DFT results

Ba6Pt2Zn (P-31m) was studied in DFT-r2SCAN, where its average QTAIM charge of Ba equals 0.92 e, its average QTAIM charge of Pt equals -1.88 e and its average QTAIM charge of Zn equals -1.75 e.